Within r²SCAN, a Ga atom (neighbours O at 1.81, 1.84, 1.89 and 1.91 Å; nearest metal Ga at 3.01 Å; 6.8 Å from the defect) at an O vacancy holding one H (charge 0; as H on metal; the missing O was bonded to 1 In and 2 Ga; nearest metals Ga at 1.6 Å, In at 2.1 Å, Ga at 2.4 Å, In at 3.5 Å and Zn at 3.5 Å) in amorphous InGaZnO4 of low density (5.53 g/cm³) (remark: a learned potential made the glass; this form is never the stable one in HSE06) is found to have a site-projected s spin magnetisation (PAW sphere) of 0.002 electrons, an on-site p spin magnetisation within the PAW radius of 0.003 electrons and a d-orbital spin population in the atom's PAW sphere of 0.002 electrons.
A Ga atom (neighbours O at 1.81, 1.84 and 1.85 Å; H at 1.59 Å; nearest metal Ga at 3.06 Å; 1.59 Å from the defect) at an O vacancy holding one H (charge 0; as H on metal; the missing O was bonded to 3 Ga and 1 Zn; nearest metals Ga at 1.6 Å, Ga at 1.9 Å, Ga at 2.3 Å, Zn at 2.7 Å and Ga at 3.4 Å) in amorphous gallium zinc oxide with an atomic Ga:Zn ratio of 5:1 was studied in r²SCAN (remark: a learned potential made the glass; this form is never the stable one in HSE06), where its site-projected s spin magnetisation (PAW sphere) equals 0.025 electrons, its on-site p spin magnetisation within the PAW radius equals 0.032 electrons and its d-orbital spin population in the atom's PAW sphere equals 0.005 electrons.
Within LAK on r²SCAN geometries, an O atom (neighbours Zn at 1.97 Å (which has 4 O), In at 2.17 Å (6 O), In at 2.18 Å (6 O), In at 2.25 Å (6 O); 2.49 Å from the defect) with the most spin in its sphere at interstitial H (charge 0; as H on metal; nearest metals Zn at 1.7 Å, In at 1.9 Å, In at 3.4 Å, In at 3.5 Å and Zn at 3.6 Å) in amorphous oxide with a metal composition of In:Ga:Zn = 3:1:1 (remark: a learned potential made the glass; the structure isn't a minimum in HSE06; this form is never the stable one in HSE06) is found to have a site-projected s spin magnetisation (PAW sphere) of 0.006 electrons and an on-site p spin magnetisation within the PAW radius of 0.204 electrons.
A Ga atom (neighbours O at 1.81, 1.86 and 1.87 Å; H at 1.69 Å; nearest metal Ga at 2.84 Å; 1.69 Å from the defect) at an O vacancy holding one H (charge 0; as H on metal; the missing O was bonded to 2 Ga and 1 Zn; nearest metals Ga at 1.7 Å, Ga at 1.8 Å, Zn at 2.0 Å, Ga at 3.5 Å and Zn at 3.6 Å) in amorphous In-Ga-Zn oxide (In:Ga:Zn = 1:3:2) was studied in LAK on r²SCAN geometries (remark: a learned potential made the glass; this form is never the stable one in HSE06), where its site-projected s spin magnetisation (PAW sphere) equals -0.006 electrons, its on-site p spin magnetisation within the PAW radius equals 0.002 electrons and its d-orbital spin population in the atom's PAW sphere equals 0.017 electrons.
Within LAK on r²SCAN geometries, an O atom (neighbours Zn at 2.00 Å (which has 4 O), In at 2.07 Å (5 O), In at 2.18 Å (6 O), In at 2.20 Å (4 O); 2.6 Å from the defect) at an O vacancy (charge +1; the missing O was bonded to 2 In and 2 Zn; nearest metals Zn at 2.0 Å, In at 2.1 Å, In at 2.4 Å, Zn at 2.8 Å and In at 3.4 Å) in amorphous oxide with a metal composition of In:Ga:Zn = 2:1:3 (remark: a learned potential made the glass; it may ionize in a larger cell; this form is never the stable one in HSE06) is found to have a site-projected s spin magnetisation (PAW sphere) of 0.007 electrons and an on-site p spin magnetisation within the PAW radius of 0.048 electrons.
Within HSE06 on r²SCAN geometries, an In atom (neighbours O at 2.03, 2.11, 2.15, 2.20 and 2.31 Å; H at 2.35 Å; nearest metal Zn at 2.85 Å; 2.35 Å from the defect) at interstitial H (charge 0; as H on metal; nearest metals Zn at 1.8 Å, Zn at 2.0 Å, In at 2.3 Å, In at 3.0 Å and Zn at 3.1 Å) in amorphous In-Zn oxide (In:Zn = 1:3) (remark: a learned potential made the glass; the structure isn't a minimum in HSE06; this form is never the stable one in HSE06) is found to have a site-projected s spin magnetisation (PAW sphere) of -0.004 electrons, an on-site p spin magnetisation within the PAW radius of -0.004 electrons and a d-orbital spin population in the atom's PAW sphere of 0.004 electrons.
Within LAK on r²SCAN geometries, an In atom (neighbours O at 2.10, 2.10, 2.11, 2.16 and 2.28 Å; nearest metal Zn at 2.91 Å; 2.39 Å from the defect) at an O vacancy (charge +1; the missing O was bonded to 1 In, 2 Ga and 1 Zn; nearest metals Ga at 1.8 Å, In at 2.4 Å, Ga at 2.4 Å, Zn at 2.4 Å and Ga at 3.5 Å) in amorphous oxide with a metal composition of In:Ga:Zn = 1:2:1 (remark: a learned potential made the glass; this form is never the stable one in HSE06) is found to have a site-projected s spin magnetisation (PAW sphere) of 0.002 electrons, an on-site p spin magnetisation within the PAW radius of 0.002 electrons and a d-orbital spin population in the atom's PAW sphere of 0.004 electrons.
Within r²SCAN, an In atom (neighbours O at 2.13, 2.16, 2.20, 2.25 and 2.39 Å; nearest metal Ga at 3.00 Å; 2.0 Å from the defect) with the most spin in its sphere at an O vacancy (charge +1; the missing O was bonded to 1 In and 2 Ga; nearest metals In at 2.0 Å, Ga at 2.0 Å, Ga at 3.1 Å, Ga at 3.1 Å and Ga at 3.5 Å) in amorphous indium gallium oxide with an atomic In:Ga ratio of 1:5 (remark: a learned potential made the glass; this form is never the stable one in HSE06) is found to have a site-projected s spin magnetisation (PAW sphere) of 0.098 electrons, an on-site p spin magnetisation within the PAW radius of 0.052 electrons and a d-orbital spin population in the atom's PAW sphere of 0.008 electrons.
A Zn atom (neighbours O at 1.88, 1.97 and 2.04 Å; nearest metal Zn at 2.82 Å; 2.09 Å from the defect) at an O vacancy (charge +1; the missing O was bonded to 1 In, 1 Ga and 2 Zn; nearest metals Zn at 2.1 Å, Zn at 2.1 Å, In at 2.5 Å, Ga at 2.9 Å and Ga at 3.2 Å) in amorphous oxide with a metal composition of In:Ga:Zn = 3:1:2 was studied in LAK on r²SCAN geometries (remark: a learned potential made the glass; it may ionize in a larger cell; this form is never the stable one in HSE06), where its site-projected s spin magnetisation (PAW sphere) equals 0.037 electrons, its on-site p spin magnetisation within the PAW radius equals 0.035 electrons and its d-orbital spin population in the atom's PAW sphere equals 0.006 electrons.
Within r²SCAN, an In atom (neighbours O at 2.11, 2.12, 2.12, 2.14 and 2.33 Å; nearest metal In at 3.19 Å; 3.94 Å from the defect) at an O vacancy holding one H (charge 0; as H on metal; the missing O was bonded to 3 In; nearest metals In at 2.1 Å, In at 2.5 Å, In at 2.5 Å, In at 3.3 Å and In at 3.6 Å) in amorphous In2O3 (remark: a learned potential made the glass; it may ionize in a larger cell; this form is never the stable one in HSE06) is found to have a site-projected s spin magnetisation (PAW sphere) of 0.002 electrons, an on-site p spin magnetisation within the PAW radius of 0.002 electrons and a d-orbital spin population in the atom's PAW sphere of 0.005 electrons.
An In atom (neighbours O at 1.99, 2.05, 2.07 and 2.13 Å; nearest metal In at 3.17 Å; 3.59 Å from the defect) at an O vacancy holding one H (charge 0; as H on metal; the missing O was bonded to 3 In; nearest metals In at 1.9 Å, In at 2.1 Å, Ga at 3.2 Å, In at 3.3 Å and In at 3.5 Å) in amorphous indium gallium oxide with an atomic In:Ga ratio of 1:1 was studied in r²SCAN (remark: a learned potential made the glass; it may ionize in a larger cell; this form is never the stable one in HSE06), where its site-projected s spin magnetisation (PAW sphere) equals 0.003 electrons, its on-site p spin magnetisation within the PAW radius equals 0.001 electrons and its d-orbital spin population in the atom's PAW sphere equals 0.000 electrons.
An In atom (neighbours O at 2.03, 2.09, 2.11, 2.13 and 2.43 Å; nearest metal Ga at 3.14 Å; 2.42 Å from the defect) at an O vacancy (charge +1; the missing O was bonded to 2 In, 1 Ga and 1 Zn; nearest metals Zn at 1.6 Å, In at 1.9 Å, In at 2.4 Å, Ga at 2.6 Å and Ga at 3.7 Å) in amorphous oxide with a metal composition of In:Ga:Zn = 2:3:1 was studied in r²SCAN (remark: a learned potential made the glass; it may ionize in a larger cell; this form is never the stable one in HSE06), where its site-projected s spin magnetisation (PAW sphere) equals 0.003 electrons, its on-site p spin magnetisation within the PAW radius equals -0.001 electrons and its d-orbital spin population in the atom's PAW sphere equals 0.000 electrons.
Within HSE06 on r²SCAN geometries, an In atom (neighbours O at 2.07, 2.12, 2.17 and 2.17 Å; nearest metal Zn at 3.09 Å; 1.96 Å from the defect) at an O vacancy (charge +1; the missing O was bonded to 4 In; nearest metals In at 1.9 Å, In at 2.0 Å, In at 2.5 Å, Zn at 2.9 Å and In at 3.0 Å) in amorphous indium zinc oxide with an atomic In:Zn ratio of 1:2 (remark: a learned potential made the glass; it may ionize in a larger cell; this form is never the stable one in HSE06) is found to have a site-projected s spin magnetisation (PAW sphere) of 0.027 electrons, an on-site p spin magnetisation within the PAW radius of 0.017 electrons and a d-orbital spin population in the atom's PAW sphere of 0.010 electrons.
Within LAK on r²SCAN geometries, a Ga atom (neighbours O at 1.82, 1.89, 1.89, 2.04 and 2.09 Å; nearest metal Zn at 2.84 Å; 2.35 Å from the defect) at interstitial H (charge 0; as H on metal; nearest metals Zn at 1.8 Å, Zn at 2.1 Å, Ga at 2.4 Å, Zn at 2.4 Å and Zn at 2.9 Å) in amorphous oxide with a metal composition of In:Ga:Zn = 1:1:4 (remark: a learned potential made the glass; this form is never the stable one in HSE06) is found to have a site-projected s spin magnetisation (PAW sphere) of -0.003 electrons, an on-site p spin magnetisation within the PAW radius of -0.005 electrons and a d-orbital spin population in the atom's PAW sphere of 0.000 electrons.
Within HSE06 on r²SCAN geometries, an H atom (neighbours Ga at 1.56 Å (which has 2 O); nearest O at 2.41 and 2.59 Å) at an O vacancy holding one H (charge 0; as H on metal; the missing O was bonded to 3 Ga; nearest metals Ga at 1.1 Å, Ga at 1.8 Å, Ga at 3.0 Å, Ga at 3.5 Å and Ga at 3.7 Å) in Ga2O3 (amorphous) (remark: a learned potential made the glass; this form is never the stable one in HSE06) is found to have a site-projected s spin magnetisation (PAW sphere) of 0.077 electrons.
Within HSE06 on r²SCAN geometries, a Ga atom (neighbours O at 1.89, 1.90, 1.92 and 1.92 Å; nearest metal Zn at 2.88 Å; 1.65 Å from the defect) at an O vacancy (charge +1; the missing O was bonded to 1 In, 2 Ga and 1 Zn; nearest metals Ga at 1.7 Å, Zn at 1.9 Å, In at 2.5 Å, Ga at 2.7 Å and Ga at 3.0 Å) in amorphous In-Ga-Zn oxide (In:Ga:Zn = 1:3:6) (remark: a learned potential made the glass; it may ionize in a larger cell; this form is never the stable one in HSE06) is found to have a site-projected s spin magnetisation (PAW sphere) of 0.025 electrons, an on-site p spin magnetisation within the PAW radius of 0.019 electrons and a d-orbital spin population in the atom's PAW sphere of 0.008 electrons.
Within LAK on r²SCAN geometries, an In atom (neighbours O at 2.05, 2.11, 2.14, 2.23 and 2.26 Å; nearest metal In at 3.14 Å; 2.35 Å from the defect) at an O vacancy (charge +1; the missing O was bonded to 4 In; nearest metals In at 2.2 Å, In at 2.2 Å, In at 2.3 Å, In at 2.7 Å and In at 3.8 Å) in amorphous In-Ga-Zn oxide (In:Ga:Zn = 4:1:1) (remark: a learned potential made the glass; it may ionize in a larger cell; this form is never the stable one in HSE06) is found to have a site-projected s spin magnetisation (PAW sphere) of 0.011 electrons, an on-site p spin magnetisation within the PAW radius of 0.007 electrons and a d-orbital spin population in the atom's PAW sphere of 0.005 electrons.
An O atom (neighbours Ga at 1.81 Å (which has 4 O), Zn at 1.95 Å (4 O), In at 2.06 Å (4 O); 2.77 Å from the defect) at an O vacancy holding one H (charge 0; as H on metal; the missing O was bonded to 2 Ga and 1 Zn; nearest metals In at 1.9 Å, Zn at 2.2 Å, Ga at 2.7 Å, In at 3.0 Å and Ga at 3.1 Å) in amorphous oxide with a metal composition of In:Ga:Zn = 1:1:2 was studied in LAK on r²SCAN geometries (remark: a learned potential made the glass; it may ionize in a larger cell; this form is never the stable one in HSE06), where its site-projected s spin magnetisation (PAW sphere) equals 0.008 electrons and its on-site p spin magnetisation within the PAW radius equals 0.074 electrons.
Within r²SCAN, a Zn atom (neighbours O at 1.90, 1.90, 2.09 and 2.13 Å; nearest metal Ga at 2.74 Å; 2.23 Å from the defect) at an O vacancy (charge +1; the missing O was bonded to 1 Ga and 3 Zn; nearest metals Ga at 1.5 Å, Zn at 1.9 Å, Zn at 2.2 Å, Zn at 2.3 Å and Zn at 3.4 Å) in amorphous gallium zinc oxide with an atomic Ga:Zn ratio of 1:5 (remark: a learned potential made the glass; this form is never the stable one in HSE06) is found to have a site-projected s spin magnetisation (PAW sphere) of -0.003 electrons, an on-site p spin magnetisation within the PAW radius of 0.000 electrons and a d-orbital spin population in the atom's PAW sphere of 0.010 electrons.
Within LAK on r²SCAN geometries, an O atom (neighbours Ga at 1.83 Å (which has 4 O), Ga at 1.87 Å (3 O), Zn at 2.04 Å (4 O); 3.02 Å from the defect) at an O vacancy (charge +1; the missing O was bonded to 3 Ga; nearest metals Ga at 1.9 Å, Ga at 2.3 Å, Zn at 2.8 Å, Ga at 3.0 Å and Zn at 3.4 Å) in amorphous Ga-Zn oxide (Ga:Zn = 1:1) (remark: a learned potential made the glass; this form is never the stable one in HSE06) is found to have a site-projected s spin magnetisation (PAW sphere) of 0.009 electrons and an on-site p spin magnetisation within the PAW radius of 0.053 electrons.
Within r²SCAN, a Ga atom (neighbours O at 1.79, 1.81, 1.85 and 1.91 Å; nearest metal Zn at 2.78 Å; 3.56 Å from the defect) at an O vacancy (charge +1; the missing O was bonded to 2 Ga and 2 Zn; nearest metals Ga at 1.7 Å, Zn at 2.4 Å, Zn at 2.7 Å, Ga at 2.9 Å and Zn at 3.3 Å) in amorphous gallium zinc oxide with an atomic Ga:Zn ratio of 1:2 (remark: a learned potential made the glass; it may ionize in a larger cell; this form is never the stable one in HSE06) is found to have a site-projected s spin magnetisation (PAW sphere) of 0.002 electrons, an on-site p spin magnetisation within the PAW radius of 0.001 electrons and a d-orbital spin population in the atom's PAW sphere of 0.001 electrons.
Within HSE06 on r²SCAN geometries, an In atom (neighbours O at 2.04, 2.12, 2.18, 2.27 and 2.27 Å; nearest metal Ga at 3.03 Å; 2.42 Å from the defect) at an O vacancy (charge +1; the missing O was bonded to 2 In and 1 Ga; nearest metals Ga at 1.8 Å, In at 2.1 Å, In at 2.4 Å, In at 2.8 Å and Ga at 3.4 Å) in amorphous oxide with a metal composition of In:Ga:Zn = 2:1:1 (remark: a learned potential made the glass; this form is never the stable one in HSE06) is found to have a site-projected s spin magnetisation (PAW sphere) of 0.003 electrons, an on-site p spin magnetisation within the PAW radius of 0.002 electrons and a d-orbital spin population in the atom's PAW sphere of 0.001 electrons.
Within LAK on r²SCAN geometries, an O atom (neighbours Ga at 1.86 Å (which has 4 O), In at 2.12 Å (4 O), In at 2.44 Å (6 O), In at 2.49 Å (6 O); 2.95 Å from the defect) at an O vacancy (charge +1; the missing O was bonded to 3 In and 1 Ga; nearest metals Ga at 1.5 Å, In at 1.9 Å, In at 2.3 Å, In at 2.9 Å and Ga at 3.7 Å) in amorphous oxide with a metal composition of In:Ga:Zn = 3:2:1 (remark: a learned potential made the glass; this form is never the stable one in HSE06) is found to have a site-projected s spin magnetisation (PAW sphere) of 0.005 electrons and an on-site p spin magnetisation within the PAW radius of 0.081 electrons.
An In atom (neighbours O at 2.11, 2.14 and 2.37 Å; nearest metal In at 3.15 Å; 2.69 Å from the defect) with the most spin in its sphere at an O vacancy holding one H (charge 0; as H on metal; the missing O was bonded to 2 In and 1 Ga; nearest metals Ga at 1.6 Å, In at 2.2 Å, In at 2.7 Å, Ga at 3.1 Å and Ga at 3.4 Å) in amorphous indium gallium oxide with an atomic In:Ga ratio of 1:2 was studied in HSE06 on r²SCAN geometries (remark: a learned potential made the glass; this form is never the stable one in HSE06), where its site-projected s spin magnetisation (PAW sphere) equals 0.309 electrons, its on-site p spin magnetisation within the PAW radius equals 0.048 electrons and its d-orbital spin population in the atom's PAW sphere equals -0.001 electrons.